Calculated properties

According to one-shot HSE06 on r²SCAN+rVV10 orbitals and geometries, a free-standing (010) film of 2 cation layers cut from polar orthorhombic (Pca21) Hf0.5Zr0.5O2 (polar axis c, Hf and Zr in alternate planes, with 2 × (O replaced by 2 F) on each face per 27 Å² cell) (remark: not checked against measurements; it may have no barrier to the lower form; only metastable; the k-mesh can miss a band edge) has an ionisation energy (mean of both faces) of 11.19 eV, an electron affinity (mean of both faces) of 4.19 eV and a calculated band gap (counting any surface states) of 7.00 eV. According to one-shot HSE06 on r²SCAN+rVV10 orbitals and geometries, a vacuum-separated ZrO2 (001) slab containing 12 cation planes and constructed from the tetragonal structure (space group P42/nmc) (orientation given in the axes of a 3.6 × 3.6 × 5.2 Å cell, both faces clean) (remark: not checked against measurements; the k-mesh can miss a band edge) has an ionisation energy (mean of both faces) of 8.37 eV, an electron affinity (mean of both faces) of 3.24 eV and a calculated band gap (counting any surface states) of 5.13 eV. According to one-shot HSE06 on r²SCAN+rVV10 orbitals and geometries, a free-standing (111) film of 2 cation layers cut from monoclinic (P21/c) HfO2 (bare) (remark: not checked against measurements; the k-mesh can miss a band edge) has an ionisation energy (mean of both faces) of 7.92 eV, an electron affinity (mean of both faces) of 2.10 eV and a calculated band gap (counting any surface states) of 5.82 eV.